Computed values

formula	case	method	remark	E_B(Co 2p3/2) − E_B(substrate Co 2p3/2) [eV]
bare Co(0001)	surface Co atom (bonded to H and 9 Co; level with the adsorbate-free surface's top heavy atom; one of 2 alike) beside reacted BuSH (split into C4H9S (on Co) and H (on Co)), coverage 1.19 per nm²	RPBE ΔSCF on r2SCAN+rVV10 geometries	its lab check passed, but had no case like this; other products may be lower; about the mean of a spin-split line	-0.10